First-principles data

Formula, Symmetry, Theory, Average distance from the Sc site to its first coordination shell [Å]
scandium aluminate, Cm, GGA-PBE, 2.110